Computed values

crystal; symmetry; case; method; result
RhPt; R-3m; neutral Pt vacancy, 32-atom cell, Rh-rich; SevenNet-l3i5 (machine-learned potential); defect formation enthalpy ΔH_f 0.70 eV
Ta2NbVSe16; I422; -; DFT (r2SCAN); net spin moment 0.06 μ_B/atom